## monoclinic ordered Na$_{0.5}$Li$_{1.5}$BeS$_{2}$ in Cm
r²SCAN results
heat of formation: -1.32 eV atom⁻¹

## triclinic Cu$_{2}$InScSe$_{3}$S in P1
PET-MAD-S 1.6 (machine-learned potential) results
mean atomic volume: 23.4 Å^3/atom

## tetragonal AgInTe$_{2}$ in I$\bar{4}$2d
PBEsol results
remark: doubtful: the gap is so narrow that the bands may be crossed or inverted
calculated VBM–CBM gap: 0.08 eV
expt.: band gap = 0.95 eV (chalcopyrite, thermal gap at 0 K)

## tetragonal Ni$_{3}$Cu in P4/mmm
r2SCAN+SOC results
calculated VBM–CBM gap: 0.00 eV

## orthorhombic CaMgGe$_{3}$ in Pmn2$_{1}$
r²SCAN results
volumetric mass density: 3.821 g/cm3
mean NN distance: 2.620 Å
unit-cell parameter a: 4.305 Å
b lattice parameter: 8.290 Å
cell length c: 6.873 Å
average distance from Ge to its 4 nearest neighbors: 2.586 Å

## tetragonal CuAuIn$_{4}$ in P4/mmm
PBEsol results
lowest optical phonon frequency at Γ (imaginary shown as negative): 67.19 cm^-1
phonon-limited in-plane resistivity ρ$_{ab}$ at 300 K: 6.626 μΩ·cm
e-ph resistivity at 300 K (I ∥ c): 6.925 μΩ·cm
e-ph coupling constant: 0.331
electron mean free path at 300 K: 17.20 nm

## tetragonal Mg$_{2}$Sc$_{6}$Fe$_{3}$Co in I4mm
r²SCAN results
remark: doubtful: the cells may be in different spin or electronic states, so their differences needn't come from the stated change
mean atomic volume: 17.8 Å^3/atom

## A15 Mo3Al in Pm-3n
LDA results
heat of formation: -0.26 eV atom⁻¹